(010) ordered MoP1.5As0.5 surface (Cm, #8), 4.7 Å slab; DFT (LDA); density of states within about 0.2 eV of the Fermi level: 0.662 states/eV per atom